unmodified cobalt (0001), ordered monolayer of the sulfonic acid C12H26O3S (R-SO3H → RSO3* + ½ H2, R = dodecyl), 3.17 molecules per nm², 1 per cell by rev-vdW-DF2 (remark: not checked against measurements; uncertain by about 0.2 μB) → adsorption-induced change in the spin magnetic moment of the ferromagnetic slab 0.1 μB per molecule